DFT (r2SCAN) predicts that AgCu2ZrSe4 (I-42m, tetragonal) has a volume of 24.0 Å3/atom.

MACE-MPA-0 (machine-learned potential) predicts that Ag4SeS (R-3m) has a volume of 20.6 Å3/atom.

DFT (r2SCAN) gives W4V3 (R-3m, rhombohedral) a volume of 14.8 Å3/atom.

DFT-LDA predicts that RbAlP (C2/m, monoclinic) has a volume of 24.2 Å3/atom.